Formula & Space group & System & Theory & Remark & Result \\
\hline
TiSiC$_{2}$ & R3m & - & PET-OMat-S (machine-learned potential) & - & mean atomic volume 11.9 Å3/atom \\
VCr$_{2}$AlO$_{6}$ & R3 & - & GGA-PBE & not the ground state & maximum atom-resolved spin moment 2.437 μ_B \\
Ti$_{2}$Nb$_{2}$MoN$_{5}$ & Cm & biaxially strained by +3.6% in the (001) plane, cell otherwise fixed & PET-OMAD-S (machine-learned potential) & - & strain energy 48.01 meV/atom; half-trace of the in-plane stress tensor (compression negative) 18.62 GPa \\
Fe$_{3}$Co$_{2}$ & I4/mmm & (001) biaxial strain, ε = +2.25% & GGA-PBEsol & - & length of lattice vector a 2.862 angstrom; c-axis length 13.71 angstrom; theoretical density 8.445 g cm⁻³; mean NN distance 2.441 angstrom; shortest Co nearest-neighbour distance 2.441 angstrom; largest Co–ligand distance in the first coordination shell 2.442 angstrom \\
Ge$_{2}$N$_{2}$O & Cmc2$_{1}$ & biaxially strained by +3% in the (001) plane, cell otherwise fixed & mBJ & - & electron effective mass 0.33 m_e \\
Y$_{2}$Sc$_{2}$InN$_{5}$ & I4mm & - & GGA-PBEsol & - & mean atomic volume 12.8 Å3/atom \\
ordered Si$_{0.5}$Ge$_{0.25}$Sn$_{0.25}$ & Pmm2 & (001) biaxial strain, ε = +2% & r²SCAN & - & strain energy 7.757 meV/atom; half-trace of the in-plane stress tensor (compression negative) 2.499 GPa \\
Ni$_{4}$Bi$_{3}$Sb & P-6m2 & - & MACE-MPA-0 (machine-learned potential) & - & frequency of the lowest Γ-point optical mode (negative values denote imaginary frequencies) 59.40 1/cm \\
copper tungsten sulfide & - & 2D sheet, +2% in-plane biaxial strain & r²SCAN & - & strain energy 5.901 meV/atom; mean in-plane 2D stress (positive = tensile) 1.158 N/m \\
PbHgSe2 & - & sheet, +0.75% biaxial strain in its plane & GGA-PBEsol & - & electron effective mass 0.04 m_e \\
ordered HgS$_{0.5}$Se$_{0.5}$ & P3m1 & uniaxial [0001] strain of +1% & PET-OMat-S (machine-learned potential) & - & frequency of the lowest Γ-point optical mode (negative values denote imaginary frequencies) 24.47 1/cm \\
AuFeTe$_{2}$ & P-3m1 & - & PET-OMat-S (machine-learned potential) & - & mean atomic volume 21.2 Å3/atom \\